Simulation summary

SnFe3, (10-10)-oriented film, approximately 9 Å thick, with Ge on the outermost Sn sites by DFT-HSE06 -> computed electronic band gap 0.00 eV
Pb4MgS4Se (space group C2/m, No. 12), substitutional As on the Se site (AsSe), site fraction 1/5 by DFT-r2SCAN -> a 13.81 Å, unit-cell parameter b 4.124 Å, cell length c 10.30 Å, average nearest-neighbor distance at the 6-coordinate dopant site 2.957 Å, volumetric strain based on volume per atom -0.677 %
TiSiGe (space group Fdd2, No. 43), neutral Ti-site vacancy (VTi), 36-atom simulation cell by DFT-r2SCAN -> density of electronic states g(E) within roughly 0.4 eV on either side of the Fermi level 0.402 states/eV per atom
SnGeO3 (space group R-3, No. 148), two-dimensional crystal, 2L by DFT-HSE06 -> computed electronic band gap 3.28 eV